Calculated properties

Compound; Symmetry; System; Functional; Remark; Result
Pd4Ni2Ge2Si; Amm2; Au-for-Pd substitution (site 1 of 3), substituted fraction x = 1/16; optB88-vdW; -; near-Fermi-level density of states (DOS, window half-width ≈ 0.4 eV) 0.254 states/eV per atom
KNa2Sb; Fm-3m; (110) surface, 8.2 Å film; LDA (VWN); doubtful: it includes the strain energy of another functional's geometry; surface formation energy 0.46 J/m2
CoPtSe4; C2/m; free-standing 2D crystal, 2L; LDA; -; near-Fermi-level density of states (DOS, window half-width ≈ 0.2 eV) 0.720 states/eV per atom
Hf5Ge3; P63/mcm; Al-for-Ge substitution, substituted fraction x = 1/12; N12; doubtful: it includes the strain energy of another functional's geometry; substitutional energy 1.35 eV
Nb6AlSn; Pm-3; -; LAK; -; near-Fermi-level density of states (DOS, window half-width ≈ 0.4 eV) 1.162 states/eV per atom
(100) Zr4CoNi surface; I422; 9.5 Å thick; HSE06; -; work function φ 2.71 eV
Sc2TiSnN; P4/mmm; vanadium-for-Sc substitution, substituted fraction x = 1/12; HSE06; -; "near-Fermi-level density of states (DOS, window half-width ≈ 0.4 eV) 0.411 states/eV per atom; electron spin polarization in an energy window around E_F -3.80 %; net spin magnetization integrated over the cell 8.079 μ_B; largest atomic spin magnetic moment 2.131 μ_B"
FeOs3In12; Amm2; -; TM; doubtful: the gap is so narrow that the bands may be inverted; directionally averaged hole effective mass (harmonic mean) 0.684 m0
CaFeSbO5; C2/c; neutral Xe at an interstitial site, 32-atom host supercell; r2SCAN; -; largest displacement magnitude among host-lattice atoms 1.339 Å
Ti2MoAl3; Cmmm; (100) surface, 4.1 Å film; HSE12; -; work function φ 4.41 eV
(010) Ga2Ti2O7 surface; P21/c; 9.8 Å thick; HSE06; -; "average distance from each atom to its closest neighbor 1.821 Å; height difference between the highest and lowest nuclei in the film 8.889 Å; separation of the closest pair of atoms 1.726 Å"
CrSi; P4/nmm; neutral Cr-on-Si antisite, 32-atom supercell, Cr-rich conditions; r2SCAN; -; formation enthalpy 1.59 eV